Computed values

When AgO2 [P42/mnm] is calculated with PBE, the formation energy is 0.3 eV per atom.
We ran r2SCAN on cesium copper selenide (CsCu3Se2) [P-3m1, #164] and found that its static εr is 7.
When Lu3Rh9Sn3Si2 [P-62m] is calculated with r2SCAN, the computed electronic band gap is 0.0 eV.
When NaLiThTeO6 [P42/m] is calculated with r2SCAN, the formation energy is -2.3 eV per atom.
We ran optB86b-vdW on tetragonal LaBiOS2 and found that its formation energy is -1.9 eV per atom.
When Na4WFe2As4 [I-42m] is calculated with r²SCAN+rVV10, the magnetic moment is 0.0 μ_B/atom.
When CaTi2Ga4 [I4/mmm] is calculated with r2SCAN (remark: the magnetic order is undecided), the highest magnetic moment on any atom is 0.90 Bohr magnetons, the magnetization is 0.23 T, the Fermi-level spin polarization magnitude is 15 % and the FM stabilisation energy against the most favourable competing order is 2 meV per magnetic atom.
When ZrICl2 [Amm2, #38] is calculated with r²SCAN+rVV10, the computed electronic band gap is 0.3 eV.